compound & symmetry & functional & calculated band gap [eV] \\
\hline
Sr$_{2}$CePaAs$_{4}$ & P2/m, no. 10 & HSE06 & 0.67 \\